MnB4 [Immm], +1.5% biaxial strain in the (001) plane
functional: OFR2
density of states within about 0.2 eV of the Fermi level: 0.120 states/eV per atom
spin polarisation near the Fermi level: -22.47 %
largest spin moment on one atom: 0.632 μB

AgInSn [P4mm], at 4 GPa
functional: r²SCAN
lattice constant a: 3.199 Å
lattice constant c: 12.75 Å
density: 8.690 g/cm³
mean distance to the nearest neighbour: 3.026 Å
mean distance from the Ag site to its 12 nearest neighbours: 3.078 Å

NbTa₅Mo₆ [Immm], shear strain of +5.4% between the [001] and [010] directions
functional: HSE12s
density of states within about 0.4 eV of the Fermi level: 0.648 states/eV per atom

Rb₂TlPO₄ [Imm2]
functional: GGA-PBEsol
formation energy: -2.01 eV per atom

CaPb₂Te₃ [Immm], -1% strain applied along the [010] axis
functional: r²SCAN
electron effective mass: 0.17 electron masses

Hg5STe4 [Imm2], +2% biaxial strain in the (010) plane
functional: GGA-PBEsol
energy relative to the unstrained cell: 5.623 meV/atom
mean in-plane stress, positive in tension: 1.359 GPa

Lu₂TaNbO₈ [P2]
functional: r²SCAN
volume: 11.9 Å³ per atom

TiAg₄Cu₅ [P3m1]
functional: EAM (force field)
bulk modulus: 111 GPa

CuIn₃ [Pm-3m]
functional: WC
calculated band gap: 0.00 eV

La₂S₂HF [Pmma]
functional: PET-MAD-S 1.6+D3(BJ) (machine-learned potential)
energy relative to the P-6m2 order: 3.562 meV/atom

SrMg₂Zn₆ [Immm]
functional: r²SCAN
calculated band gap: 0.00 eV

LaInS₂ [R-3m]
functional: r²SCANh
calculated band gap: 2.33 eV